{"formula": "one scandium atom incorporated on the cobalt sublattice of CoSi at 0.9 Å below the Co/Si-terminated (100) face", "case": "off-site relaxation of Sc", "xc": "rev-vdW-DF2", "remark": "this method missed its lab check on pure metals", "segregation energy (from the like site 4.3 Å deep, negative if this site is favored) [eV]": -2.42}
{"formula": "the reaction Al(C2H5)3* → Al(C2H5)2* + C2H5* on Al/Rh-terminated RhAl(110) precovered with 5.9 Cl per nm²", "case": "1.01 nm² cell", "xc": "rev-vdW-DF2", "remark": "this method missed its lab check on clean surfaces' barriers; the saddle has no imaginary mode on a rigid slab; the layer rearranges into a higher form than its reference, and a lower one may exist; it binds differently on the clean surface", "energy of the transition state less that on the clean surface, both relative to the gas [eV]": 0.81}